DFT results

rearranged OH-terminated amorphous InGaZnO4 with 6.9 OH/nm² replaced by F, 1.16 nm² surface cell
functional: r²SCAN+rVV10
remark: from a provisional projection; one patch of a glass that a learned potential made
mean ICOHP per F–Zn bond, added F with 2 Zn neighbours: -1.69 eV
ICOBI_avg (F–Zn) for added F with 2 F–Zn bonds: 0.19